First-principles data

| crystal | space group | system | theory | remark | result |
|---|---|---|---|---|---|
| 3C-SiC | F-43m, cubic | antisite C on the Si sublattice next to a H interstitial defect (C(Si)–H(i)), 3C polytype, charge +1, C3v symmetry, local vibrational mode: the 2nd highest of 4, 2-fold degenerate | DFT (r2SCAN) | may lie within the host's longitudinal optical band | fractional contribution of the defect's carbon atom to the kinetic energy of the mode 0.35; mode kinetic energy fraction on the largest contributor of the 3 C neighbors 1.54 Å from the defect's C 0.08; 2nd largest fractional contribution to the kinetic energy of the mode among the 3 carbon atoms 1.54 Å from the defect's carbon atom 0.08; weight in the mode's kinetic energy distribution (KED) of a single C at 1.54 Å from the defect C, 3rd highest of 3 such atoms 0.08; fraction of the mode's kinetic energy on a C atom 1.09 Å from the defect's H atom 0.07; fractional contribution of the defect's hydrogen atom to the kinetic energy of the mode 0.06 |
| oxygen-vacancy–sulfur complex near the interface of an amorphous HfO2 film on amorphous InGaZnO4 | - | 0.8 Å into the amorphous InGaZnO4 from interface 1 | DFT (r2SCAN) | one site in one model; the glass itself may hold the carrier; the passivant doesn't stay bonded at the defect; includes a wider rearrangement of the stack; an unsure charge correction; the same calculation in HSE06 missed its lab check | (+6/+4) charge transition level above the a-InGaZnO4 VBM 0.72 eV |
| reaction Ti(N(CH3)2)2Cl2* → Ti(CH3NCH2)(N(CH3)2)Cl2* + H* on Al-terminated γ-TiAl(110) precovered with 7.3 Cl per nm² | - | 1.37 nm² cell | rev-vdW-DF2 | this method missed its lab check on clean surfaces' barriers; the layer has a lower arrangement that the search missed; the barrier may be too high, as the path starts above the reactants' lowest state; the surface itself rearranges; counts from the reactant's rearranged layer; the top may be too high, as its layer is in a higher form than the reactant's; the search may have missed a lower arrangement of the layer; may include a further rebuilding of the surface; the layer is metastable; the barrier may be too low, as DFT didn't follow the whole path; any barrier to entering the layer is left out | apparent activation energy relative to the gas-phase reactant 0.06 eV |
| C on N's site with added H near the interface of pseudomorphic Al0.25Ga0.75N on GaN(0001) | - | 3.6 Å into the Al0.25Ga0.75N from interface 1, the Ga face, (0001), of GaN against Al0.25Ga0.75N | HISS | one site in one model; not checked against measurements | detachment energy of hydrogen as a free atom, with the charge state staying at 0 3.49 eV; binding energy relative to an isolated H atom (positive if bound) with the Fermi level at the valence band maximum of GaN 3.04 eV; binding energy relative to an isolated H atom with the Fermi level at midgap of GaN (positive = bound) 2.74 eV; Eb vs. free H atom (EF = Ec of GaN, > 0 if bound) 0.71 eV |
| short-circuited RuAl(110)/Hf0.5Zr0.5O2(001)/RuAl(110) capacitor with a ferroelectric Pca2_1 film | - | 8 cation planes thick, ordered alloy, CsCl-type RuAl strained to fit the film, abrupt single-domain model, polarization counted from cubic fluorite, with 1/2 O removed and 1/2 N added for each outermost cation at its top interface, polarized toward the top interface | PBEsol on r2SCAN+rVV10 geometries | not checked against measurements; includes any change in the interface's reconstruction | energy change from the stoichiometric interface (relative to O2 and N2 at 0 K, uncorrected) 2.25 eV per O replaced |
| α-Al2O3 (0001), clean surface | - | ligand transfer O* + SO2Cl2 → O-SO2Cl* + Cl*, which hands Cl to a top Al atom (originally bonded to 3 O), 1.37 nm² cell | ωB97M-V//r2SCAN+rVV10 | not checked against measurements; includes a rearrangement of the surface | reaction energy from the separated reactants to the product -2.79 eV |
| Mo atom dissolved interstitially in amorphous Na2Si2O5 | - | mean over cells' lowest sites | r2SCAN+rVV10 on r2SCAN geometries | not checked against measurements; a learned potential made the glass | (+3/+2) thermodynamic transition level above the valence band edge 1.65 eV; (+2/+1) thermodynamic transition level above the valence band edge 2.81 eV; (+1/0) thermodynamic transition level above the valence band edge 2.94 eV |
| SiO2 on strained Si0.75Ge0.25(110), lattice-matched in-plane to Si | - | Si dangling bond (backed by three Si, a centre of the Pb family) with added O near the interface, 0.8 Å into the Si0.75Ge0.25 from interface 2 | HISS | one site in one model; a lower structure may be missing; the passivant also bonds to other atoms; the defect moves or rebonds away from this site; the same calculation in HSE06 missed its lab check | thermodynamic charge transition level ε(+1/0) referenced to the Si0.75Ge0.25 valence band maximum 0.41 eV |
| Cl–Si(100)(2×1) with one Si–Cl bond per dimer atom | - | C atom (in C4H11O3P; bonded to 2 H and 2 C; C-C 1.52 to 1.53 Å) of reacted BuPO3H2 (bonded to the surface, from which Cl came loose), coverage 0.42 per nm² | r2SCAN ΔSCF on r2SCAN+rVV10 geometries | its lab check passed, but had no case like this; other products may be lower | BE(C 1s) relative to E_vac of the surface prior to adsorption (single-line experimental calibration) 290.35 eV |
| sulfur-doped InSb (F-43m) with a dopant concentration of 4.5×10²⁰ atoms/cm³ (3.12% of the antimony replaced) | - | periodic array of neutral dopants, at the undoped r2SCAN+rVV10 lattice, no spin-orbit coupling | DFT (r2SCAN) | not checked against measurements; the doped cell's gap is inverted | doping-induced shift of the lowest level of the split conduction band edge -0.218 eV; Bloch spectral weight of the lowest-lying level of the split CB edge 85 %; change in energy on doping of the second-lowest level arising from the conduction band edge splitting 0.486 eV; spectral weight of the second-lowest CBM-derived level 11 % |
| Ir(cod)Cp adsorbed on Ir(111) precovered with 5.6 NH per nm² | - | 1.61 nm² cell, cod: 1,5-cyclooctadiene | r2SCAN+rVV10//rev-vdW-DF2 | the same calculation in rev-vdW-DF2 missed its lab check on clean surfaces; the layer has a lower arrangement that the search missed; the search may have missed a lower arrangement of the layer; it binds differently on the clean surface | adsorption energy relative to that on the clean surface (positive = destabilized) 0.29 eV |
| amorphous In-Ga oxide (In:Ga = 3:1) | - | In atom (bonded to 5 O and 1 H; to 6 O without the defect; 2.06 Å from the defect) at interstitial H (charge -1; as H on metal; nearest metals In at 1.8 Å, In at 2.1 Å, In at 2.8 Å, In at 2.9 Å and In at 3.5 Å) | DFT (r2SCAN) | such values missed their lab check, which had only other elements; a learned potential made the glass; usually not the lowest form at this charge | ¹¹⁵In nuclear quadrupole coupling constant (C_Q) 158 MHz; EFG asymmetry parameter η 0.39 |